| Formula | Space group | Method | Result |
|---|---|---|---|
| NaPtGa$_2$ | Pnma, No. 62 | r²SCAN+rVV10 | V/N 18 Å^3/atom |
| Ti$_2$TaB$_6$ | R$\bar{3}$m, No. 166 | r2SCAN | shear modulus of elasticity 259 GPa; elastic modulus (E) 594 GPa |